DFT results

Within r²SCAN, interstitial H in CoRhGa2 (space group P4/mmm) is found to have a binding energy of a single interstitial H atom of -0.87 eV, a V(host + one H atom) − V(host) of 4.7 Å^3 and a Δμ<sub>tot</sub> of the cell upon incorporation of a single H atom of 0.00 μB. Within r²SCAN, interstitial H (H<sub>i</sub>) in Co<sub>5</sub>Fe<sub>4</sub> (space group I4/mmm) is found to have a binding energy of a single interstitial H atom of -0.62 eV and a V(host + one H atom) − V(host) of 2.7 Å^3. Interstitial H (H<sub>i</sub>) in TcMo<sub>5</sub>Ge<sub>6</sub>Si<sub>6</sub> (space group P2/c) was studied in r²SCAN, where its binding energy of a single interstitial H atom equals -1.17 eV, its V(host + one H atom) − V(host) equals 3.4 Å^3 and its Δμ<sub>tot</sub> of the cell upon incorporation of a single H atom equals 0.00 μB. Within r²SCAN, interstitial H (H<sub>i</sub>) in NiZrB<sub>2</sub> (space group Cmcm) is found to have a binding energy of a single interstitial H atom of -0.91 eV, a V(host + one H atom) − V(host) of 2.0 Å^3 and a Δμ<sub>tot</sub> of the cell upon incorporation of a single H atom of 0.00 μB. Within r²SCAN, interstitial H in Ta13VB4C12 (space group P-3m1) is found to have a binding energy of a single interstitial H atom of -1.86 eV, a V(host + one H atom) − V(host) of 2.7 Å^3 and a Δμ<sub>tot</sub> of the cell upon incorporation of a single H atom of 0.00 μB. Interstitial H (H<sub>i</sub>) in Ga<sub>3</sub>Tb (space group Pm-3m) was studied in r²SCAN (remark: 4f moments left out), where its binding energy of a single interstitial H atom equals -0.45 eV, its V(host + one H atom) − V(host) equals 6.5 Å^3 and its Δμ<sub>tot</sub> of the cell upon incorporation of a single H atom equals 0.00 μB. Within r²SCAN, interstitial H (H<sub>i</sub>) in Sn<sub>4</sub>Ni<sub>2</sub>Co<sub>2</sub>VNb<sub>3</sub> (space group Cmm2) (remark: in a cell of 12 atoms) is found to have a binding energy of a single interstitial H atom of -0.53 eV and a V(host + one H atom) − V(host) of 3.8 Å^3. Interstitial H in MgBeTe2 (space group I-42d) was studied in r²SCAN+rVV10, where its binding energy of a single interstitial H atom equals -1.68 eV, its V(host + one H atom) − V(host) equals 4.5 Å^3 and its Δμ<sub>tot</sub> of the cell upon incorporation of a single H atom equals 0.00 μB.